{"compound": "TlSe-type InGaTe₂", "method": "r2SCAN with spin–orbit coupling", "remark": "The undoped crystal's own electrons and holes change the coefficient by 10 μV/K or more up to 10²⁰ per cm³ at 300 K, up to 10²⁰ at 600 K and up to 10²⁰ at 900 K, and the second set's often at heavier doping and lower temperature too. Those values, of which some even have their sign reversed, hang on the overlap, and on giving electrons and holes the same relaxation time. r2SCAN can close a real gap. HSE06 gives these bands a gap of 0.05 eV", "undoped conductivity over relaxation time (a, 300 K) [×10¹⁸ per Ω m s]": 5.5, "undoped conductivity over relaxation time (a, 600 K) [×10¹⁸ per Ω m s]": 11, "undoped conductivity over relaxation time (a, 900 K) [×10¹⁸ per Ω m s]": 16, "undoped conductivity over relaxation time (c, 300 K) [×10¹⁸ per Ω m s]": 2.5, "undoped conductivity over relaxation time (c, 600 K) [×10¹⁸ per Ω m s]": 5.0, "undoped conductivity over relaxation time (c, 900 K) [×10¹⁸ per Ω m s]": 8.5}